{"compound": "LuAuSi", "space_group": "P-6m2", "system": "r2SCAN structure", "method": "HSE06 + Boltzmann transport with a constant mean free path", "remark": "the same calculation in r2SCAN missed its lab check; the mean Hall coefficient's sign depends on the scattering that is assumed", "ordinary low-field Hall coefficient R_H for B ∥ a at 295 K (negative for electrons) [×10⁻¹⁰ m³/C]": -28.1, "normal Hall coefficient at 295 K in a weak magnetic field parallel to c (negative for n-type conduction) [×10⁻¹⁰ m³/C]": 27.5, "orientationally averaged weak-field ordinary Hall coefficient at 295 K [×10⁻¹⁰ m³/C]": -9.58}
{"compound": "gaseous ReO(NMe2)", "system": "name: (dimethylamido)oxorhenium", "method": "PBE0-D3(BJ)//ωB97X-D3(BJ)", "remark": "not checked against measurements", "VIE [eV]": 7.26, "adiabatic ionisation potential (AIP) [eV]": 7.21, "EA_v [eV]": 0.95, "AEA [eV]": 1.17, "vertical detachment energy of the anion [eV]": 1.42}
{"compound": "ZnMe2 adsorbed on bare RuAl(110)", "system": "molecular adsorption, coverage 1.00 nm⁻²", "method": "rev-vdW-DF2", "remark": "the same calculation in r2SCAN+rVV10 missed its lab check; at best metastable, as a reacted form is lower in r2SCAN+rVV10", "E_slab+ads − E_slab − E_ads,free [eV]": -1.45}
{"compound": "planar-constrained hexagonal h-GaN with 16.7% of the cations replaced by B", "system": "epitaxial constraint: wurtzite-phase (0001), biaxial strain +3%, single quasirandom configuration, Ga40B8N48", "method": "HSE06 on r2SCAN+rVV10 geometries", "remark": "this method missed its lab check", "computed band gap (counting any defect levels) [eV]": 2.6}
{"compound": "amorphous 2:1:1 indium-gallium-zinc oxide", "system": "In atom (bonded to 5 O; to 6 O without the defect; 3.76 Å from the defect) at an O vacancy (charge +2; the missing O was bonded to 2 In and 1 Ga; nearest metals In at 2.3 Å, Ga at 2.4 Å, In at 2.4 Å, In at 2.7 Å and Ga at 3.5 Å)", "method": "r²SCAN", "remark": "such values missed their lab check, which had only other elements; a learned potential made the glass; includes a lasting rearrangement of the glass", "QCC C_Q for In-115 [MHz]": 249, "quadrupole asymmetry parameter η": 0.32}
{"compound": "extra Ru atom in porous OSG (SiCOH) with CH3:Si = 2:3", "system": "charge state 0, averaged over cells", "method": "r2SCAN+rVV10 on r2SCAN geometries", "remark": "not checked against measurements; the glass is a bond-switching model; charge or spin leaves the guest in some cells; an electronic state is unsure; a lower path may be missing; a saddle is unconfirmed", "barrier to diffuse 10 Å from its lowest-energy site [eV]": 3.79}
{"compound": "ilmenite-type YScO3", "system": "stress-free, space group R-3", "method": "HSE06 on r2SCAN+rVV10 geometries", "remark": "not checked against measurements; the ilmenite-type cell's phonons weren't tested", "computed band gap [eV]": 6.3}
{"compound": "CH2C(O)O* + O* → CHC(O)O* + OH* step on the (211) surface of Ir", "method": "RPBE//rev-vdW-DF2", "remark": "not checked against measurements", "reaction energy with each species adsorbed separately [eV]": 0.26}
{"compound": "otherwise bare Si(001)-2×1 with a single-atomic-layer Ge termination", "system": "reaction BH* → B* + H* (decomposition of an adsorbed fragment; the group's H moves to a surface Ge atom that is three or more bonds from its site) bridging neighbouring atoms of two dimers in one row (Ge and Ge), 2.36 nm² supercell", "method": "RPBE//r2SCAN+rVV10", "remark": "not checked against measurements; the reference surface relaxed to a lower form; the surface rearranged as it relaxed", "reaction energy to the product, at the best site found [eV]": 0.85}
{"compound": "reaction Al(C2H5)(Cp)* → Al(C2H5)* + (Cp)* on Al/Ni-terminated NiAl(110)", "method": "optB88-vdW//rev-vdW-DF2", "remark": "the same calculation in rev-vdW-DF2 missed its lab check; no saddle was found on the path", "energy barrier of the proposed pathway from the adsorbed reactant [eV]": 0.32}
{"compound": "gas-phase reaction Cr(acnac)3 → Cr(acnac)2 + acnac", "system": "acnac: 4-methylamino-3-penten-2-onato", "method": "r2SCAN-D4//PBE0-D3(BJ)", "remark": "not checked against measurements", "bond dissociation enthalpy at 298 K [kJ mol⁻¹]": 328.9}
{"compound": "product complex of the gas-phase ligand exchange Si(CH3)3(N(CH3)2) + Zn(C2H5)2 → Si(CH2CH3)(CH3)2(N(CH3)2) + Zn(C2H5)(CH3)", "system": "in the singlet electronic state", "method": "ωB97M-V//ωB97X-D3(BJ)", "remark": "not checked against measurements", "enthalpy relative to the separated reactants at 298 K [kJ mol⁻¹]": -49.2}
{"compound": "reaction Ru(dmpd)2* → Ru(CH3C(CH)CHC(CH2)CH3)(dmpd)* + H* on Ru(0001)", "system": "dmpd: 2,4-dimethylpentadienyl", "method": "harmonic transition-state theory on rev-vdW-DF2", "remark": "this method missed its lab check on barriers; the barrier may be too low, as DFT didn't follow the whole path; no saddle, as the path falls straight to the products", "base-10 logarithm of the forward reaction rate constant in s⁻¹ at 200 °C": 13.0, "base-10 logarithm of the forward reaction rate constant in s⁻¹ at 300 °C": 13.1, "base-10 logarithm of the forward reaction rate constant in s⁻¹ at 400 °C": 13.1, "log10 of the reverse rate constant in s⁻¹ at 300 °C, per site at unit coverages": -17.9, "log10 of the reactive uptake coefficient per gas-surface collision at T = 300 °C": 0.0}
{"compound": "Zn at the Σ3 (111)[1-10] symmetric tilt grain boundary of bcc Mo", "system": "solute coverage of one atom per 0.69 nm²", "method": "r²SCAN", "remark": "only its sign was checked against measurements", "change in Griffith work of interfacial separation per solute atom (Rice-Wang, negative if embrittling), solute kept at the site where cleavage finds it [eV]": -0.67, "areal change in separation energy caused by the solute, with no solute rearrangement to other sites on the fracture surface [J m-2]": -0.16}
{"compound": "hafnia", "space_group": "Pca2_1, orthorhombic", "system": "substitutional Sc impurity at the Hf site (Sc_Hf)", "method": "HSE06", "remark": "less sure for a partly filled d or f shell; the host's gap may be too narrow; not checked against measurements", "transition level (1+/1-) above E_v [eV]": 1.00, "transition level (1+/1-) below E_c [eV]": 5.08}
{"compound": "single Sb atom adsorbed on a suspended 2H-MoS2 monolayer", "method": "HSE06", "remark": "not checked against measurements", "ΔH_f (neutral, Δμ_Sb = 0, bulk Sb reference) [eV]": 2.46}
{"compound": "t-HfO2:Yb (P42/nmc) with 12.5% Yb on the cation sublattice and 3.12% charge-compensating V_O on the O sublattice", "system": "unstressed, disorder represented by a single Hf28Yb4O62 quasirandom cell", "method": "r2SCAN+rVV10", "remark": "the tetragonal cell is distorted, and is tetragonal only on average; the atoms moved further after the cell was relaxed, which leaves some stress; nearer to cubic than to tetragonal", "crystal density [g/cc]": 10.443}
{"compound": "InGaZnO4 (amorphous, bare surface)", "system": "surface O atom (bonded to Ga and In, and to In of the adsorbate; 0.8 Å below the adsorbate-free surface's top heavy atom) beside reacted (3-dimethylaminopropyl)dimethylindium (split into C6H15InN (on O) and CH3 (on In)), θ = 0.86 nm⁻²", "method": "HSE06 ΔSCF on r2SCAN+rVV10 geometries", "remark": "its lab check passed, but had no case like this; one small patch, and a learned potential made the glass; other products may be lower", "O 1s XPS binding energy referred to the vacuum level of the surface before adsorption and calibrated to a single measured peak [eV]": 536.06, "O 1s core-level shift with respect to the substrate line [eV]": 0.01}
{"compound": "slab of GaN(0001) passivated with OH on ¾ of its uppermost Ga atoms and H2O on the remaining ¼, after one-for-one replacement of OH by F to a coverage of 2.9 F/nm²", "system": "reaction OH(surface) + 1/2 F2(g) → F(surface) + 1/2 O2(g) + 1/2 H2(g), 1.05 nm² supercell", "method": "HSE06//r2SCAN+rVV10", "remark": "not checked against measurements; the polar slab has an unscreened field; the starting surface has a lower form", "mean reaction energy between zero coverage and this coverage [eV]": -0.66}
{"compound": "amorphous In-Ga-Zn oxide (In:Ga:Zn = 5:1:6)", "system": "In atom (bonded to 6 O; to 5 O without the defect; 3.44 Å from the defect) at interstitial H (charge -1; as a hydroxyl; nearest metals Zn at 2.3 Å, Zn at 2.3 Å, Zn at 2.5 Å, In at 2.6 Å and Ga at 2.7 Å)", "method": "r²SCAN", "remark": "such values missed their lab check, which had only other elements; a learned potential made the glass; it may ionize in a larger cell; metals trap two of the electrons, and in HSE06 such forms are almost never as stable as charge +1; includes a lasting rearrangement of the glass", "QCC C_Q for In-115 [MHz]": -302, "quadrupole asymmetry parameter η": 0.35}
{"compound": "the gas-phase reaction Ti(NMe2)3(OSiH3) → Ti(NMe2)2(OSiH3) + NMe2", "method": "a collision-limit estimate on ωB97M-V//PBE0-D3(BJ)", "remark": "not checked against measurements; unsure, as CCSD(T) disagrees", "log10 of the upper limit to the high-pressure-limit rate constant (s⁻¹) at 200 °C": -13.9, "log10 of the upper limit to the high-pressure-limit rate constant (s⁻¹) at 300 °C": -7.9, "log10 of the upper limit to the high-pressure-limit rate constant (s⁻¹) at 400 °C": -3.7}
{"compound": "gas-phase dissociative ionization e⁻ + Mo(dmae)2 → Mo(dmae) + dmae⁺ (rearranged) + 2 e⁻", "system": "dmae: 2-dimethylaminoethoxo", "method": "ωB97M-V//ωB97X-D3(BJ)", "remark": "not checked against measurements; a ground state's spin is unsure", "thermodynamic threshold energy at 0 K [eV]": 9.99}
{"compound": "[CeF3(H2O)5]⁺ cation in water", "system": "trigonal dodecahedral, S = 0", "method": "ωB97M-V/SMD//B3LYP-D4 with no outer waters", "IAO partial charge of Ce [e]": 1.42, "mean partial charge per fluorine ligand in the intrinsic atomic orbital basis [e]": -0.45, "⟨q_IAO⟩ of the H₂O ligands [e]": 0.18, "charge of the most positive hydrogen atom in the intrinsic atomic orbital basis [e]": 0.432}
{"compound": "Ni2Si", "space_group": "Pnma", "system": "Ni on Si's site", "method": "PBEsol + dilute-defect thermodynamics", "remark": "not checked against measurements", "effective defect formation energy in the stoichiometric compound at low temperature [eV]": 0.93}